Calculated properties

## LaNi9In2 [P4/mbm, tetragonal], (100) slab, 4.1-Å-thick slab
PBEsol+SOC results
magnetic moment: 0.26 μ_B/atom

## YScAu2Ga2 [P-3m1, trigonal]
LDA results
electronic density of states near the Fermi level (within about 0.2 eV): 0.436 states/eV per atom

## chalcopyrite AgAlSe2, lithium replacing aluminum (Li_Al), substitution level 1/8
PBEsol results
remark: doubtful
cell spin magnetic moment: 0.141 μ_B
maximum atom-resolved spin moment: 0.011 μ_B

## Ti2NAs [P6_3/mmc, hexagonal], neutral titanium vacancy (V_Ti), supercell size: 32 atoms
PBEsol results
electronic density of states near the Fermi level (within about 0.4 eV): 0.480 states/eV per atom

## ZrFeSb [P6_3mc, hexagonal], (11-20) slab, 6.5-Å-thick slab
r2SCAN results
electronic density of states near the Fermi level (within about 0.2 eV): 0.490 states/eV per atom
spin polarization near EF: 5.93 %
maximum atom-resolved spin moment: 2.891 μ_B

## Ba6GaSb2 [P31m, trigonal], neutral gallium-on-antimony antisite defect (Ga_Sb), supercell size: 27 atoms
r2SCAN results
mean radial displacement of the defect's first coordination shell (positive outward): -0.054 Å
largest host-atom relaxation distance: 0.131 Å

## Ti2In5 [P4/mbm, tetragonal]
r2SCAN results
electronic density of states near the Fermi level (within about 0.4 eV): 0.629 states/eV per atom

## Nb7Ru [I4/mmm, tetragonal], neutral ruthenium vacancy (V_Ru), supercell size: 32 atoms
HSE06 results
electronic density of states near the Fermi level (within about 0.4 eV): 0.780 states/eV per atom

## MnPd4 [I4/m, tetragonal], (110) slab, 12.9-Å-thick slab
HSE06 results
remark: not the ground state
magnetic moment: 1.08 μ_B/atom

## ScNi2Al2 [P4/nmm, tetragonal]
SevenNet-0 (machine-learned potential) results
volume per atom: 15.1 A^3/atom

## Sc3Se [Cmcm, orthorhombic]
HISS+SOC results
theoretical E_gap: 0.00 eV

## Au8Ga3Sn2 [C2/m, monoclinic], (100) slab, 20.0-Å-thick slab
r2SCAN results
mean nearest-neighbour (NN) spacing: 2.599 Å
film thickness (nucleus to nucleus): 18.56 Å
closest atom–atom distance: 2.532 Å